Simulation summary

- trigonal HfPtS3Se in P3m1: rVV10 cell volume per atom 22.0 Å³ per atom
- InAl4N3As2 in I-4m2: r2SCAN meta-GGA DOS within ~0.2 eV of E_F 0.061 states/eV per atom
- tetragonal KGaSiS4 in I-4: DD-RSH-CAM computed E_g 5.28 eV
- rhombohedral Na4RaP2 in R-3m, -2% uniaxial strain along [1-100]: r2SCAN meta-GGA cell volume per atom 26.0 Å³ per atom
- LaPd2Au in P4/mmm: DFT-LDA cell volume per atom 18.4 Å³ per atom
- cubic FePdRhGe in F-43m: DFT (PBEsol) formation energy -0.20 eV atom⁻¹
- tetragonal Lu2PdAg in P4/mmm: HSE03 (remark: without LO-TO splitting) top zone-centre optical mode 122 cm^-1
- orthorhombic ordered KLi2As0.5Sb0.5 in Pmm2: r2SCAN meta-GGA (remark: without LO-TO splitting) top zone-centre optical mode 437 cm^-1
- monoclinic PbZn3Se2STe in Cm, on the lattice of CdZn3Se2STe: HSE06 hybrid DFT computed minimum direct energy gap 1.912 eV
- monoclinic InGa2BAs4 in Cm: vdW-DF2 (remark: doubtful: it includes the strain energy of another functional's geometry) formation energy 0.02 eV atom⁻¹
- tetragonal SrAg2SiSe4 in I-42m: HSE06 hybrid DFT computed E_g 0.95 eV
- cubic PdZn2 in Fm-3m: r2SCAN meta-GGA DOS within ~0.2 eV of E_F 0.296 states/eV per atom, Fermi velocity averaged over the Fermi surface 11.46 10⁵ m/s